{"compound": "Cd2InSbO6", "space_group": "R3", "system": "uniaxial strain ε = +0.75% along [0001]", "method": "r2SCAN+D3(BJ)", "calculated band gap [eV]": 1.4}
{"compound": "potassium palladium fluoride KPdF6", "space_group": "R-3m", "method": "PBEsol+DMFT", "largest long-lived d-shell local moment in the paramagnetic state [Bohr magnetons]": 0.743, "largest instantaneous d-shell moment m_inst [Bohr magnetons]": 1.391}